A15 V3Ir (Pm-3n), Pt substituting for Ir, 25% Pt
functional: r²SCAN+rVV10
electronic density of states near the Fermi level (within about 0.4 eV): 0.827 states/eV per atom

SnTa2O6 (C2/c, no. 15)
functional: HISS
calculated largest energy gap near the Fermi level: 3.402 eV
calculated energy gap between occupied and unoccupied states: 3.402 eV

Al5NiPdSr (Imm2, no. 44)
functional: r²SCAN
unit cell dimension a: 4.051 Å
lattice constant b: 7.238 Å
unit-cell parameter c: 9.904 Å
density ρ: 4.433 g/cc
mean nearest-neighbour (NN) spacing: 2.517 Å
minimum nearest-neighbour distance: 2.266 Å

Al3Rh2Ti (P4/mmm, no. 123), (110) surface plane, thickness t = 8.3 Å
functional: r²SCAN+SOC
electronic density of states near the Fermi level (within about 0.2 eV): 0.609 states/eV per atom

BaSc2Se4O12 (P-1), neutral Se interstitial, 38-atom cell
functional: r²SCAN+D3(BJ)-ATM
calculated largest energy gap near the Fermi level: 2.647 eV
calculated energy gap between occupied and unoccupied states: 2.647 eV

M-type GdTaO4 (C2/c), (110) surface, 9.6 Å film
functional: MACE-MPA-0 (machine-learned potential)
surface energy: 1.13 J/m^2

Zr3Pd2In (P4/mmm), neutral Pd vacancy, 24-atom cell, from the pure elements
functional: PBEsol
E_form: 2.48 eV

Nb2TaCN2 (P3m1, no. 156)
functional: r²SCAN
electronic density of states near the Fermi level (within about 0.4 eV): 0.301 states/eV per atom

InPd4Y5 (P4/mmm, no. 123), (110) surface plane, thickness t = 7.4 Å
functional: r²SCAN
workfunction: 3.38 eV

AuKRbSb (P21/m, no. 11), Cs_Rb center, 1-in-8 replacement
functional: SCAN+rVV10
remark: doubtful: it includes the strain energy of another functional's geometry
substitutional energy: -0.09 eV

calcium selenite (P21/c, no. 14), P_O center (site 2 of 3), 1-in-24 replacement
functional: PBEsol
net μ_spin per cell: 1 Bohr magnetons
largest on-site spin moment: 0.369 Bohr magnetons

Ni4Ir (I4/m, no. 87), (101) surface plane, thickness t = 9.0 Å
functional: r²SCAN
electronic density of states near the Fermi level (within about 0.2 eV): 1.134 states/eV per atom
spin polarisation near the Fermi level: -58.80 %
largest on-site spin moment: 0.917 Bohr magnetons

Al6NiRh3 (P3m1, no. 156)
functional: HSE06
electronic density of states near the Fermi level (within about 0.4 eV): 0.382 states/eV per atom

Pd5Se4 (P21/c, no. 14)
functional: GAM
electronic density of states near the Fermi level (within about 0.4 eV): 0.483 states/eV per atom

Cu8PtNi3Co2 (C2, no. 5)
functional: PBEsol
electronic density of states near the Fermi level (within about 0.4 eV): 0.923 states/eV per atom
spin polarisation near the Fermi level: -47.52 %
largest on-site spin moment: 1.703 Bohr magnetons
formation energy referenced to the Immm phases of CoPt2Cu4 and CoNi2Cu4: 1.454 meV/atom

Zn5Cu4Pd, (110) slab, t ≈ 8 Å, outermost Zn atoms replaced with Cd
functional: HSE06
calculated electronic band gap: 0.00 eV

NiMoB2, (001) slab, ca. 13 Å thick, in the ordered crystal's own setting
functional: HSE06
electronic density of states near the Fermi level (within about 0.2 eV): 0.190 states/eV per atom

ZrNbCo4 (F-43m), W substituting for Zr, 1 in 4
functional: rMS-RPBEl
remark: doubtful: it includes the strain energy of another functional's geometry
substitutional energy: 0.77 eV

InCaCsBr6 (P312, no. 149), Rb_Cs center, 1-in-6 replacement
functional: SG4
remark: doubtful: it includes the strain energy of another functional's geometry
substitutional energy: 0.20 eV

VTiZrN3 (P3m1, no. 156), S_N center (next to 3 Ti and 3 V), 1-in-12 replacement
functional: r²SCAN
unit cell dimension a: 3.108 Å
unit-cell parameter c: 7.597 Å
⟨d⟩ from the doped site to its 6 NNs: 2.398 Å
ΔV/V (per-atom volumes): 5.079 %

Al2Nb3C (P4132, no. 213), (001) surface plane, thickness t = 5.3 Å
functional: r²SCAN
surface energy: 2.72 J/m^2

Zr3AlS (Cmcm), neutral Al interstitial, 30-atom cell, from the pure elements
functional: r²SCAN+SOC
E_form: 2.23 eV

Ga4PtPd3La3 (Imm2, no. 44)
functional: HSE06
calculated electronic band gap: 0.00 eV

Au5In2 (C2/c), (001) surface, 15.0 Å film
functional: HSE06
remark: doubtful: it includes the strain energy of another functional's geometry
surface energy: 0.87 J/m^2